Mg4ZnGa, (110) film, about 12 Å thick, with Si for the outermost Ga
functional: GGA-PBEsol
remark: doubtful
density of states within about 0.2 eV of the Fermi level: 0.374 states/eV per atom